Calculated properties

Calculations on the Mn_Ga defect in GaInO4Zn in #10 (Ga and Zn ordered in rows, charge -1, spin 5/2, about Cs symmetry, nucleus: In with 6 O at 2.15 to 2.22 Å, 3.63 Å from the atom with the most spin, mean of 2 alike) with PBEsol on HSE06 geometries (remark: the isotropic part lacks core polarization) yield an isotropic ¹¹⁵In hyperfine coupling a of 20.6 MHz and an axial ¹¹⁵In hyperfine coupling b (A∥ = a + 2b) of 0.51 MHz. Calculations on an O-vacancy defect near the SiO2/Si(001) interface, structure 3 (0.1 Å into the amorphous SiO2 from interface 1, total charge 0, reaction: Si-Si + H2O → Si-OH + H-Si) with r2SCAN+rVV10 + transition-state theory with a kT/h prefactor (remark: one path at one site in one model; not checked against measurements) yield a log10 of the zero-point-corrected forward rate per second (at 125 °C) of -7.3, a log10 of the zero-point-corrected forward rate per second (at 400 °C) of 1.2, a log10 of the zero-point-corrected reverse rate per second (at 125 °C) of -16.7 and a log10 of the zero-point-corrected reverse rate per second (at 400 °C) of -4.3. With r2SCAN meta-GGA, we obtain for the Cu_Hf defect in HfO4Si in #141 (charge -3, atom: Si with 4 O at 1.59 to 1.65 Å, 3.0 Å from the defect) a Bader charge of Si (ground state) of 3.22 e and a change in the Bader charge of Si (from the perfect crystal) of 0.01 e. Calculations on an F atom (in C5H2F5O2; bonded to C; one of 4 alike) of reacted hexafluoroacetylacetone (enol) (split into C5H2F5O2 (on Al and N) and F (on Al)) on bare AlN(10-10) (coverage 1.08 per nm²) with PBEsol ΔSCF on r2SCAN+rVV10 geometries (remark: not checked against measurements; other products may be lower) yield a core-level F 1s binding-energy shift (relative to F bonded to C in gaseous Hhfac, a mean over 6 such atoms) of -1.03 eV. Calculations on the reaction Ru(acac)2(CO)2* → Ru(acac)(CO)2* + acac* on Al-terminated RuAl(100) precovered with 2.5 CH3 per nm² (1.61 nm² cell, acac: acetylacetonate) with optB88-vdW//rev-vdW-DF2 (remark: the same calculation in rev-vdW-DF2 missed its lab check on clean surfaces' barriers; the clean surface was searched harder than the layer; it binds differently on the clean surface) yield an energy of the transition state less that on the clean surface, both relative to the gas of -0.06 eV. Calculations on the surface reaction SiI3* → SiI2* + I* on nickel-terminated δ-Ni2Si(100) (axes b < a < c) precovered with 13.4 silicon atoms/nm² (surface cell area 1.05 nm²) with harmonic transition-state theory on r2SCAN+rVV10//rev-vdW-DF2 (remark: the same calculation in rev-vdW-DF2 missed its lab check on clean surfaces' barriers; the surface itself rearranges) yield a log10 of the forward rate constant in s⁻¹ (200 °C) of 6.2, a log10 of the forward rate constant in s⁻¹ (300 °C) of 7.4, a log10 of the forward rate constant in s⁻¹ (400 °C) of 8.2 and a log10 of the backward rate constant in s⁻¹ (300 °C, per site at unit coverages) of 1.5. With r2SCAN meta-GGA, we obtain for the fcc Cu Σ19(331)[1-10] STGB containing a solute Si atom (replacing Cu at the grain-boundary plane, solute density 1/1.11 nm⁻²) (remark: this method missed its lab check) a segregation energy from a substitutional site in bulk Cu (negative if bound) of -0.05 eV. Calculations on one impact of a neutral 25 eV Ar atom on α-quartz SiO2(0001) with a geminal silanol coverage of 9.7 nm⁻² after HCl addition at 2.8 nm⁻² (normally incident, aim offset 0.1 Å from the highest Si atom, line passing H (1.2 Å above the top) at 1.83 Å and H (0.7 Å above the top) at 1.46 Å, slab 0 K, depth origin at the host's highest atom, increasing downward, negative above) with r2SCAN molecular dynamics (remark: one trajectory, not a mean) yield a distance from the projectile to its nearest atom (at 38.7 fs) of 1.84 Å, a distance from the projectile to its nearest atom (at 48.8 fs) of 1.71 Å, a distance from the projectile to its nearest atom (at 72.2 fs) of 2.38 Å, a distance from the projectile to its nearest atom (at 123.5 fs) of 2.38 Å, a distance from the projectile to its nearest atom (at 199.5 fs) of 3.16 Å and a distance from the projectile to its nearest atom (at 250.7 fs) of 3.68 Å. Calculations on GaN(0001) with a mixed termination of 75% Ga–NH2 and 25% Ga–NH3, after Br replaces 1.0 × 10¹⁴ NH2 per cm² (1.05 nm² surface cell) with r2SCAN+rVV10 (remark: from a provisional projection; the polar slab has an unscreened field) yield a mean Br-Ga ICOHP (added Br bonded to 1 Ga) of -4.55 eV and a mean Br-Ga bond order ICOBI (added Br bonded to 1 Ga) of 0.63. With PBEsol ΔSCF on r2SCAN geometries, we obtain for Be_Ga-H_i in monoclinic Ga2O3 (charge 0, on the Ga site with 4 O at 1.84 to 1.87 Å, atom: O with 1 Be at 1.69 Å and 3 Ga at 2.04 to 2.08 Å, 1.7 Å from the defect) (remark: such values missed their lab check) a core-level O 1s binding-energy shift (relative to the same site in the perfect crystal) of -0.49 eV and a core-level O 1s binding-energy shift (relative to the mean over O's sites in the perfect crystal) of -0.38 eV. Calculations on N on O's site next to Si on La's site in hexagonal La2O3 in P-3m1 (in its lowest form at each charge) with HSE06 hybrid DFT (remark: not checked against measurements) yield a relaxation volume (charge 0) of -1.5 Å³, a slope of the formation energy with tensile biaxial strain in the (001) plane (charge 0) of 212 meV/%, a slope of the formation energy with tensile strain under uniaxial stress along [100] (charge 0, minimum over orientations) of 27 meV/% and a slope of the formation energy with tensile strain under uniaxial stress along [100] (charge 0, maximum over orientations) of 40 meV/%. Calculations on the reaction F* + H* → HF(g) (recombinative desorption) at the two atoms of one dimer (C-F and C-H) on diamond(001)-2×1 with the rest of the surface covered by H (1.01 nm² surface cell) with transition-state theory on ωB97M-V//r2SCAN+rVV10 (remark: r2SCAN+rVV10 missed its lab check on barriers) yield a log10 of the rate constant of crossing the barrier in s⁻¹ (700 °C) of -3.4, a log10 of the rate constant of crossing the barrier in s⁻¹ (900 °C) of -0.2 and a log10 of the rate constant of crossing the barrier in s⁻¹ (1100 °C) of 2.0. Calculations on cleavage on the (110) plane of ScN in Fm-3m (cut between atomic planes 1.59 Å apart, with Sc and N outermost on both sides) with r2SCAN+rVV10 on r2SCAN geometries (remark: not checked against measurements) yield a relaxed work of separation (both faces together, in the 1×1 cell) of 6.40 J/m², a rigid work of separation (both faces together, unrelaxed) of 7.15 J/m² and a peak traction (in rigid separation, estimated at r2SCAN's peak opening) of 43.4 GPa. Calculations on the band of the symmetric Mo-O stretch of O bonded to Hf and Mo (mixed with the bend of OH bonded to two Hf; 2 modes per cell) at the reacting site after the step O-H* + MoO2Cl2 → O-MoO2Cl* + HCl on amorphous HfO2 with 6.7 OH/nm² (cell area 1.2 nm²) with DFT (PBEsol) (remark: not checked against measurements; one small patch, and a learned potential made the glass; the product may have lower forms) yield an infrared intensity (per cell, field normal to the surface) of 110 km/mol. With transition-state theory on HSE06-D3(BJ)//r2SCAN+rVV10 with a ωB97M-V cluster correction, we obtain for the reaction N-H* + SiMe4 → N-SiMe3* + CH4 (first ligand exchange) on β-Si3N4(0001) surface with 6.0 NH2/nm² and 6.0 NH/nm² (1.50 nm² supercell) (remark: r2SCAN+rVV10 missed its lab check on barriers) a log10 of the rate constant of crossing the barrier in s⁻¹ (from the adsorbed state, 100 °C) of -19.0, a log10 of the rate constant of crossing the barrier in s⁻¹ (from the adsorbed state, 200 °C) of -12.4, a log10 of the rate constant of crossing the barrier in s⁻¹ (from the adsorbed state, 300 °C) of -8.1 and a log10 of the rate constant of crossing the barrier in s⁻¹ (from the adsorbed state, 400 °C) of -5.1. Calculations on the protolytic elimination of HF from WF4I2 + HI to form WF3I3 in the gas phase with r2SCAN-D4//ωB97X-D3(BJ) (remark: the same calculation in ωB97M-V missed its lab check on activation energies) yield an activation enthalpy at 298 K (from separated reactants, singlet path) of 116.3 kJ/mol. With rev-vdW-DF2, we obtain for the reaction Ru(PhEt)(chd)* + O* → Ru(cyclo[CH2CHCHCHCHCH])(PhEt)* + OH* on Ru(10-15) precovered with 5.9 O per nm² (1.69 nm² cell, PhEt: ethylbenzene, chd: 1,3-cyclohexadiene) (remark: this method missed its lab check on clean surfaces' barriers; the barrier may be far too high, as the path may not begin at the reactant's lowest pose; the layer rearranges into a higher form than its reference, and a lower one may exist; the search may have missed a lower arrangement of the layer; a lower path, on which other bonds change too, may exist; the clean surface was searched harder than the layer; only an estimate, as no saddle converged; the clean surface's cell may differ in width) an energy of the transition state less that on the clean surface, both relative to the gas of 2.87 eV. Calculations on V_C near the interface of SiO2 on the 4H polytype of SiC, (1-100) face (at a depth of 1.2 Å in the 4H-SiC from interface 2, site bound to 4 Si) with r2SCAN meta-GGA (remark: one site in one model; a metastable level in HSE06; the carrier is trapped on other atoms nearby; involves a charge that breaks a bond of the interface's own; the same calculation in HSE06 missed its lab check) yield a transition level above valence band of 4H-SiC (-1/-2) of 2.21 eV. Calculations on an O atom (bonded to 2 Hf at 2.03 to 2.16 Å and 1 Zr at 2.05 Å; 2.9 Å from the defect's centre; 4.2 Å into the orthorhombic Hf0.5Zr0.5O2 from the electrode's outer plane that the polarization points away from) at Al on Zr's site (3.1 Å into the orthorhombic Hf0.5Zr0.5O2 from the electrode's outer plane that the polarization points away from) in a stack of orthorhombic Hf0.5Zr0.5O2 slab between the (111) surfaces of two TiN electrodes, with a further 5.6 O atoms per square nanometre with r2SCAN ΔSCF (remark: atoms' shifts narrowly missed their lab check; one small model of the interface; the oxide has a head-to-head domain wall; the oxide's binding energies are probably too high) yield a core-level O 1s binding energy (from the Fermi level, calibrated to one measured line) of 531.21 eV. With r2SCAN meta-GGA, we obtain for a Zn atom (bonded to 4 O; 3.00 Å from the defect) (the lower in shift of 2 such) at interstitial H (charge -1; as a hydroxyl; nearest metals In at 2.5 Å, In at 2.5 Å, Zn at 2.9 Å, In at 2.9 Å and Zn at 3.0 Å) in amorphous In-Ga-Zn oxide (In:Ga:Zn = 2:1:3) (remark: not checked against measurements; a learned potential made the glass; metals trap two of the electrons, and in HSE06 such forms are almost never as stable as charge +1; includes a lasting rearrangement of the glass; without the cell's charged background, about 0.2 eV higher per unit of positive charge; with the core hole its sign may differ) an initial-state Zn 1s binding-energy shift (relative to its element's mean in the defect-free film) of -0.09 eV and an initial-state Zn 1s binding-energy shift (relative to the same atom without the defect) of -0.01 eV. With r2SCAN+rVV10, we obtain for adsorbed Sb cluster of size n = 4 on Al(111) (energetically best arrangement flat on the substrate) a shortest Sb-Sb distance within the cluster of 3.06 Å, a shortest distance to a surface Al atom of 2.68 Å, a net Hirshfeld spin moment on the cluster of 0.0 μB and an adhesion energy against the free cluster frozen in this shape (positive if bound) of 8.28 eV. With r2SCAN on r2SCAN+rVV10 geometries, we obtain for a Ti atom (in C6H15O3Ti; bonded to 3 O, and to 3 O of the surface) of the adsorbed product of the step O-Ti(OiPr)3* + H2O → O-Ti(OH)(OiPr)2* + iPrOH (earlier: Ti(OiPr)4 binds at O-H and loses OiPr as iPrOH) on amorphous Ta2O5 with 4.7 OH groups/nm² (at a coverage of 0.79/nm²) (remark: one small patch, and a learned potential made the glass; the surface is metastable, as it has a lower form; the product may have lower forms) a Bader charge of Ti (ground state) of 2.29 e, a Bader charge of Ti (with the core hole, counting its charge) of 2.08 e and an adsorbate's gain of Bader electrons with the core hole (which overstates the charge transfer) of 0.37. With PBEsol ΔSCF on r2SCAN+rVV10 geometries, we obtain for a P atom (in C4H10O3P; bonded to 3 O and C) of reacted BuPO3H2 (split into C4H10O3P (on Ti) and H (on Ti)) on bare TiN(100) (coverage 0.56 per nm²) (remark: its lab check passed, but had no case like this; other products may be lower; the hole is probably overscreened in this small cell) a core-level P 2p3/2 binding energy (from the Fermi level, calibrated to one measured line) of 133.17 eV. Calculations on gaseous TeCl(NHtBu)⁻ (doublet, anion of: (tert-butylamido)chlorotellurium) with ωB97X-D3(BJ) yield a zero-point energy of 3.765 eV.